We ran LAK on r²SCAN geometries on an O atom (bonded to 4 In at 2.07 to 2.26 Å) in non-crystalline In2O3 (defect-free, quenched sample 4) (remark: such values missed their lab check; a learned potential made the glass) and found that its quadrupole coupling C_Q of ¹⁷O is -1.78 MHz.

When an O atom (bonded to 1 In and 3 Zn; 3.50 Å from the defect) at an O vacancy holding two H (charge +2; as one H on metal and a hydroxyl; the missing O was bonded to 2 Ga and 1 Zn; nearest metals Ga at 1.8 Å, Zn at 1.9 Å, Ga at 2.0 Å, Ga at 3.2 Å and Ga at 3.4 Å) in amorphous In-Ga-Zn-O (In:Ga:Zn = 1:1:4) is calculated with LAK on r²SCAN geometries (remark: such values missed their lab check; a learned potential made the glass), the quadrupole coupling C_Q of ¹⁷O is 3.29 MHz.

We ran HSE06 on r²SCAN geometries on an O atom (bonded to 2 In and 2 Zn; 3.72 Å from the defect) at interstitial H (charge -1; as H on metal; nearest metals Ga at 1.7 Å, Zn at 1.8 Å, Ga at 2.5 Å, In at 2.9 Å and In at 3.2 Å) in amorphous InGaZnO4 quenched at 3 K/ps (remark: such values missed their lab check; a learned potential made the glass; usually not the lowest form at this charge) and found that its quadrupole coupling C_Q of ¹⁷O is -3.12 MHz.

When an O atom (bonded to 2 In, 1 Ga and 1 Zn at 1.85 to 2.17 Å) in amorphous In-Ga-Zn-O (In:Ga:Zn = 2:1:1) (defect-free, quenched sample 1) is calculated with HSE06 on r²SCAN geometries (remark: such values missed their lab check; a learned potential made the glass; the sign means little, as η is near 1), the quadrupole coupling C_Q of ¹⁷O is 2.35 MHz.

When an O atom (bonded to 3 Ga; 2.42 Å from the defect) at interstitial H (charge -1; as H on metal; nearest metals Ga at 1.7 Å, Ga at 1.8 Å, Ga at 2.3 Å, Ga at 2.8 Å and In at 3.3 Å) in In-Ga-O in the amorphous phase (In:Ga at. ratio 1:5) is calculated with HSE06 on r²SCAN geometries (remark: such values missed their lab check; a learned potential made the glass; usually not the lowest form at this charge), the quadrupole coupling C_Q of ¹⁷O is 5.47 MHz.

When an O atom (bonded to 1 In, 1 Ga and 2 Zn at 1.85 to 2.63 Å) in amorphous In-Ga-Zn-O (In:Ga:Zn = 1:3:6) (defect-free, quenched sample 2) is calculated with r²SCAN with semicore states (remark: such values missed their lab check; a learned potential made the glass), the quadrupole coupling C_Q of ¹⁷O is 2.86 MHz.

When an O atom (bonded to 3 Ga; 3.35 Å from the defect) at an O vacancy holding one H (charge -1; as H on metal; the missing O was bonded to 3 Ga; nearest metals Ga at 1.7 Å, Ga at 1.8 Å, Ga at 2.5 Å, Ga at 3.0 Å and Ga at 3.7 Å) in non-crystalline Ga2O3 is calculated with DFT (r2SCAN) (remark: such values missed their lab check; a learned potential made the glass; metals trap two of the electrons, and in HSE06 such forms are almost never as stable as charge +1), the quadrupole coupling C_Q of ¹⁷O is 5.88 MHz and the field-gradient asymmetry η is 0.37.

We ran HSE06 on r²SCAN geometries on an O atom (bonded to 2 In and 1 Ga; 3.56 Å from the defect) at an O vacancy holding two H (charge 0; as two H on metals; the missing O was bonded to 1 Ga and 3 Zn; nearest metals Zn at 1.7 Å, Zn at 1.9 Å, Zn at 1.9 Å, Ga at 2.4 Å and In at 3.5 Å) in amorphous In-Ga-Zn oxide (In:Ga:Zn = 1:2:1) (remark: such values missed their lab check; a learned potential made the glass; includes a lasting rearrangement of the glass) and found that its quadrupole coupling C_Q of ¹⁷O is 5.12 MHz.

We ran LAK on r²SCAN geometries on an O atom (bonded to 1 Ga and 3 Zn; to 1 Ga and 2 Zn without the defect; 3.54 Å from the defect) at interstitial H (charge -1; as a hydroxyl; nearest metals Ga at 2.4 Å, Zn at 2.5 Å, Zn at 2.5 Å, Zn at 2.6 Å and Zn at 3.0 Å) in Ga-Zn-O in the amorphous phase (Ga:Zn at. ratio 1:5) (remark: such values missed their lab check; a learned potential made the glass; it may ionize in a larger cell; metals trap two of the electrons, and in HSE06 such forms are almost never as stable as charge +1; includes a lasting rearrangement of the glass) and found that its quadrupole coupling C_Q of ¹⁷O is 1.63 MHz.

When an O atom (bonded to 2 In and 2 Zn at 1.91 to 2.43 Å) in amorphous In-Ga-Zn oxide (In:Ga:Zn = 2:1:3) (defect-free, quenched sample 1) is calculated with HSE06 on r²SCAN geometries (remark: such values missed their lab check; a learned potential made the glass), the quadrupole coupling C_Q of ¹⁷O is -1.51 MHz.

We ran HSE06 on r²SCAN geometries on an O atom (bonded to 4 Zn at 1.87 to 2.40 Å) in amorphous In-Zn oxide (In:Zn = 1:3) (defect-free, quenched sample 2) (remark: such values missed their lab check; a learned potential made the glass) and found that its quadrupole coupling C_Q of ¹⁷O is 1.87 MHz.

We ran DFT (r2SCAN) on an O atom (bonded to 2 In and 2 Zn; 3.68 Å from the defect) at an O vacancy (charge +2; the missing O was bonded to 1 In and 3 Zn; nearest metals Zn at 2.0 Å, Zn at 2.2 Å, In at 2.4 Å, Zn at 2.7 Å and Zn at 3.3 Å) in amorphous In-Zn oxide (In:Zn = 1:2) (remark: such values missed their lab check; a learned potential made the glass; includes a lasting rearrangement of the glass) and found that its quadrupole coupling C_Q of ¹⁷O is 2.03 MHz and its field-gradient asymmetry η is 0.53.

We ran HSE06 on r²SCAN geometries on an O atom (bonded to 1 Ga and 2 Zn at 1.80 to 1.94 Å) (the lower in coupling of 2 such) in Ga-Zn-O in the amorphous phase (Ga:Zn at. ratio 1:2) (defect-free, quenched sample 2) (remark: such values missed their lab check; a learned potential made the glass) and found that its quadrupole coupling C_Q of ¹⁷O is 5.16 MHz.

When an O atom (bonded to 2 In and 1 Ga; 2.95 Å from the defect) at an O vacancy holding two H (charge 0; as two H on metals; the missing O was bonded to 3 In and 1 Ga; nearest metals Ga at 1.9 Å, In at 2.2 Å, In at 2.3 Å, In at 2.5 Å and In at 3.4 Å) in amorphous In-Ga oxide (In:Ga = 2:1) is calculated with LAK on r²SCAN geometries (remark: such values missed their lab check; a learned potential made the glass), the quadrupole coupling C_Q of ¹⁷O is 4.76 MHz.

When an O atom (bonded to 4 Zn; 3.43 Å from the defect) at interstitial H (charge -1; as H on metal; nearest metals Zn at 1.6 Å, Zn at 1.7 Å, Zn at 2.4 Å, Zn at 2.6 Å and Zn at 3.1 Å) in In-Zn-O in the amorphous phase (In:Zn at. ratio 1:5) is calculated with HSE06 on r²SCAN geometries (remark: such values missed their lab check; a learned potential made the glass; usually not the lowest form at this charge), the quadrupole coupling C_Q of ¹⁷O is -2.38 MHz.

When an O atom (bonded to 1 In, 1 Ga and 1 Zn at 1.85 to 2.10 Å) in amorphous In-Ga-Zn oxide (In:Ga:Zn = 5:1:3) (defect-free, quenched sample 4) is calculated with LAK on r²SCAN geometries (remark: such values missed their lab check; a learned potential made the glass), the quadrupole coupling C_Q of ¹⁷O is 4.43 MHz.